Q: What does DFT-r2SCAN give for Sr$_2$RuH$_6$ in Fm$\bar{3}$m, No. 225?
A: The net moment is 0.0 μB per atom.

Task: estimate the DFT-r2SCAN result for LiBeSi$_2$P in P3m1, No. 156.
Answer: net moment 0.0 μB per atom

Task: estimate the DFT-PBE result for RbCuCd$_4$As$_2$ in R$\bar{3}$m, No. 166.
Answer: net moment 0.0 μB per atom

Task: estimate the DFT-r2SCAN result for CuGaGe2P4 in I-4.
Answer: net moment 0.0 μB per atom

Task: estimate the DFT-PBEsol result for KCuAu2S2 in P21/m.
Answer: net moment 0.0 μB per atom

Q: What does r2SCAN+rVV10 give for RbPb$_3$O$_3$F$_3$ in R3, No. 146?
A: The net moment is 0.0 μB per atom.

Q: What does DFT-r2SCAN give for HfOBr2 in Imm2?
A: The net moment is 0.0 μB per atom.

Task: estimate the r2SCAN+rVV10 result for Ti$_2$AlC MAX phase in P6$_3$/mmc, No. 194.
Answer: net moment 0.0 μB per atom